Simulation summary

Calculations on an O atom (bonded to 2 Ga and 1 Zn; 2.28 Å from the defect) at an O vacancy holding one H (charge -1; as H on metal; the missing O was bonded to 2 Ga and 1 Zn; nearest metals Zn at 1.4 Å, Ga at 1.4 Å, Ga at 2.0 Å, Zn at 3.4 Å and Zn at 3.7 Å) in a-InGaZnO₄ obtained at a quenching rate of 3 K ps⁻¹ with HSE06 on r2SCAN geometries (remark: such values missed their lab check; a learned potential made the glass; it may ionize in a larger cell; metals trap two of the electrons, and in HSE06 such forms are almost never as stable as charge +1) yield a quadrupole coupling C_Q of ¹⁷O of -6.55 MHz.